{"formula": "Na7Pd4As", "sg": "#123", "xc": "r²SCAN", "mass density [g/cc]": 3.33, "decomposition energy (negative if stable) [meV atom⁻¹]": 191, "cohesive energy [eV per atom]": 2.32, "Fermi-level density of states [per eV per atom]": 0.37}
{"formula": "hexagonal yttrium disilicide", "case": "no spin", "xc": "r²SCAN", "mass density [g/cc]": 4.20, "cohesive energy [eV per atom]": 5.03, "Fermi-level density of states [per eV per atom]": 0.606, "measured": "YSi2 (hexagonal, P6/mmm): density 4.265 g/cm³ (X-ray)"}
{"formula": "NaBi2InO6", "sg": "#146", "xc": "r²SCAN", "mass density [g/cc]": 7.83, "decomposition energy (negative if stable) [meV atom⁻¹]": 45, "cohesive energy [eV per atom]": 3.89}
{"formula": "LiInRh4O8", "sg": "#216", "xc": "r²SCAN", "mass density [g/cc]": 6.79, "decomposition energy (negative if stable) [meV atom⁻¹]": 5, "cohesive energy [eV per atom]": 4.67}
{"formula": "TlGeCl3", "sg": "#148", "xc": "GGA-PBE", "mass density [g/cc]": 3.39, "decomposition energy (negative if stable) [meV atom⁻¹]": -39, "cohesive energy [eV per atom]": 2.96}
{"formula": "Li3CaCu2", "sg": "#191", "xc": "r²SCAN", "mass density [g/cc]": 2.91, "decomposition energy (negative if stable) [meV atom⁻¹]": 87, "cohesive energy [eV per atom]": 2.40, "Fermi-level density of states [per eV per atom]": 0.39}
{"formula": "K3(NO2)2I", "sg": "#12", "xc": "r²SCAN", "mass density [g/cc]": 2.36, "decomposition energy (negative if stable) [meV atom⁻¹]": 23}
{"formula": "CaTl2Pb", "sg": "#152", "xc": "r²SCAN", "mass density [g/cc]": 9.50, "decomposition energy (negative if stable) [meV atom⁻¹]": 9, "cohesive energy [eV per atom]": 2.59, "Fermi-level density of states [per eV per atom]": 0.48}
{"formula": "Ba4CdSn6", "sg": "#187", "xc": "r2SCAN+rVV10", "mass density [g/cc]": 5.73, "decomposition energy (negative if stable) [meV atom⁻¹]": 40, "cohesive energy [eV per atom]": 3.52, "Fermi-level density of states [per eV per atom]": 0.39}
{"formula": "RbCaSb", "sg": "P4/nmm", "xc": "r2SCAN+rVV10", "mass density [g/cc]": 3.40, "decomposition energy (negative if stable) [meV atom⁻¹]": -85, "cohesive energy [eV per atom]": 2.94}
{"formula": "Th3SnC", "sg": "Cmcm", "xc": "r²SCAN", "mass density [g/cc]": 10.46, "cohesive energy [eV per atom]": 6.23, "Fermi-level density of states [per eV per atom]": 0.74}
{"formula": "Sc2MoC2N", "sg": "#194", "xc": "r²SCAN", "mass density [g/cc]": 5.55, "decomposition energy (negative if stable) [meV atom⁻¹]": 14, "cohesive energy [eV per atom]": 6.64, "Fermi-level density of states [per eV per atom]": 0.58}